Compound	Theory	Remark	Result
CoAl contact on ZnS(110)	r²SCAN with HSE06 band edges	this method failed a lab check: a barrier's change between two contacts on one III–V crystal; this method failed a lab check: a barrier's change between two nitrides or other such compounds on Si or Ge	electron barrier 1.51 eV; hole barrier 1.85 eV
Al<sub>2</sub>O<sub>3</sub>(100) (C2/m) with an YB<sub>2</sub>(11-20) (P6/mmm) overlayer	r²SCAN+rVV10 with HSE06 band edges	this method failed a lab check: a barrier's change between two metals on one substrate	electron barrier 1.92 eV; hole barrier 4.71 eV
MoS<sub>2</sub>(0001) (R3m) with a NbTe<sub>4</sub>(111) (P4/mcc) overlayer	r²SCAN+rVV10 with HSE06 band edges	this method failed a lab check: a barrier's change between two metals on one substrate	electron barrier 0.449 eV; hole barrier 0.961 eV
HfSe<sub>3</sub>(001) (P2<sub>1</sub>/m) with a Ga(001) (Cmce) overlayer	r²SCAN+rVV10 with HSE06 band edges	this method failed a lab check: a barrier's change between two metals on one substrate	electron barrier 0.262 eV; hole barrier 0.564 eV
Pm-3m PrCd(110) on P3121 BeF2(10-11)	r²SCAN+rVV10 with HSE06 band edges	this method failed a lab check: a barrier's change between two metals on one substrate; 4f levels left out	electron barrier 1.68 eV; hole barrier 9.39 eV
Mg<sub>3</sub>Nb<sub>6</sub>O<sub>11</sub>(11-20) (P-3m1) with a NiSb(10-10) (P6<sub>3</sub>/mmc) overlayer	r²SCAN+rVV10 with HSE06 band edges	this method failed a lab check: a barrier's change between two metals on one substrate	electron barrier 0.590 eV; hole barrier 0.591 eV
GdGaO<sub>3</sub>(100) (Pnma) with a RuAl(110) (Pm-3m) overlayer	r²SCAN+rVV10 with HSE06 band edges	this method failed a lab check: a barrier's change between two metals on one substrate; 4f levels left out	electron barrier 1.86 eV; hole barrier 3.96 eV
Ru(0001) on Ga2O3(100) (β-gallia structure)	r²SCAN+rVV10 with HSE06 band edges	-	electron barrier 0.613 eV